Simulation summary

crystal, method, remark, segregation energy from its most stable site in bulk Ru (negative if bound) [eV]
Ge diffusing along the (11-21)[1-100] STGB of hcp Ru, r2SCAN, this method missed its lab check, -0.71